Calculated properties

When Co2SnTa4Se12 (C2/m) is calculated with r2SCAN+rVV10, the EFG Vzz (Co) is -4.77 ×10²¹ V/m², the EFG asymmetry parameter η at the Co site is 0.50, the Co NQCC (absolute value) is 48.5 MHz, the highest nuclear quadrupole resonance frequency of cobalt is 10.1 MHz, the EFG Vzz (Sn) is -5.20 ×10²¹ V/m² and the EFG asymmetry parameter η at the Sn site is 0.35.